Simulation summary

Within hybrid DFT (HSE06), amorphous InGaZnO4 with one O atom replaced by F (mean across sites, E_F at CBM, reservoirs ½F2 and ½O2) (remark: a learned potential made the glass; not checked against measurements; some sites trap no further electrons) is found to have a formation energy (charge +1) of -0.82 eV.
the reaction IrH(PF3)4(g) + 2 SiH2I2(g) → IrSi(s) + SiI4(g) + 4 PF3(g) + 5/2 H2(g) was studied in ωB97M(2) with measured sublimation enthalpies and rev-vdW-DF2's formation energy of the solid (remark: the same calculation in ωB97M-V missed its lab check), where its reaction enthalpy at 298 K equals 1.59 eV.